Q: What does r2SCAN give for GdNiSb2 in P4/nmm?
A: The interband ε2 (3 eV) is 11 and the interband ε2 (5 eV) is 8.7.

Q: What does r2SCAN give for Hf4NiPd in P4/mcc?
A: The interband ε2 (3 eV) is 13 and the interband ε2 (5 eV) is 7.1.

Q: What does r2SCAN give for RuSbTe in Pmn21?
A: The interband ε2 (3 eV) is 19 and the interband ε2 (5 eV) is 12.

Task: estimate the r2SCAN result for Ni3Sn-type Mg0.75Cd0.25.
Answer: interband ε2 (3 eV) 4.2 and interband ε2 (5 eV) 0.67

Task: estimate the r2SCAN result for ordered Ba0.5Sr0.5Al2 in Imm2.
Answer: interband ε2 (0.5 eV) 24, interband ε2 (0.75 eV) 18, interband ε2 (1 eV) 19, interband ε2 (1.25 eV) 27, interband ε2 (1.5 eV) 34 and interband ε2 (2 eV) 30

Task: estimate the r2SCAN result for HfFe2Al5 in I4/mmm.
Answer: interband ε2 (3 eV) 17 and interband ε2 (5 eV) 11

Task: estimate the r2SCAN result for TiPd9In2 in P4/mmm.
Answer: interband ε2 (0.5 eV) 63, interband ε2 (0.75 eV) 52, interband ε2 (1 eV) 30, interband ε2 (1.25 eV) 39, interband ε2 (1.5 eV) 40 and interband ε2 (2 eV) 38

Q: What does r2SCAN give for Ta7Nb2 in P-3m1?
A: The interband ε2 (0.5 eV) is 37, the interband ε2 (0.75 eV) is 11, the interband ε2 (1 eV) is 8.2, the interband ε2 (1.25 eV) is 8.6, the interband ε2 (1.5 eV) is 8.1 and the interband ε2 (2 eV) is 7.2.